We ran SG4 on Sr₆SnSiNF (No. 216) and found that its average volume per atom is 27 Å³/atom.
We ran rVV10 on ordered CrIn₀.₅Ga₀.₅O₄ (No. 44) and found that its electronic density of states near the Fermi level (within about 0.4 eV) is 0.354 states/eV per atom, its spin polarisation near the Fermi level is 94.55 % and its maximum local spin moment is 1.358 Bohr magnetons.